compound & space group & system & method & remark & result & measured \\
\hline
CuSiNS & P63mc & - & r2SCAN & - & theoretical density 2.930 g/cm³; mean nearest-neighbour distance 1.751 Å; unit-cell parameter a 3.807 Å; c-axis length 12.44 Å; mean first-shell distance ⟨R⟩ for the Si site 1.558 Å & - \\
Mg$_2$K$_2$Si$_2$O$_7$ & P$\bar{3}$1m, trigonal & at 3 GPa & SevenNet-0+D3(BJ) (machine-learned potential) & - & atomic volume 11 Å³ per atom & - \\
Ti2AlC MAX phase & P63/mmc & - & r2SCAN & - & ρ$_{ab}$ (phonon-limited, 300 K) 8.393 μΩ·cm; phonon-induced electrical resistivity in the c direction at 300 K 32.82 μΩ·cm; total EPC strength λ 0.161; 300 K electron mean free path 15.65 nm & resistivity 22.6 μΩ cm (298 K, electrical conductivity) \\
delafossite CuLaO$_2$ & R$\bar{3}$m, rhombohedral & - & HSE06 & - & calculated band gap E$_g$ 3.9 eV & - \\
CrCo5 & P4/mmm & - & MEAM (force field) & - & C$_{44}$ 76.49 GPa; ν (Hill average) 0.337; longitudinal sound velocity v$_l$ (polycrystalline) 5.809 km/s; v$_t$ (polycrystal) 2.881 km/s; Debye temperature from elastic constants 430.9 K & - \\
1T-ZrTe2 & P-3m1 & +1% uniaxial strain along [11-20] & LDA & - & softest optical mode frequency at q = 0 (negative if unstable) 103.8 cm^-1 & - \\
Ga$_2$Se$_2$Te & I4$_1$md, tetragonal & uniaxial [001] strain of -1% & r2SCAN & - & energy relative to the unstrained structure 0.377 meV per atom; tension-positive uniaxial stress -0.414 GPa & - \\
LaSr$_2$Si$_6$ & P6/mmm, hexagonal & - & PET-OMat-S (machine-learned potential) & without LO-TO splitting & maximum zone-center phonon frequency (no LO-TO splitting) 387 cm^-1 & - \\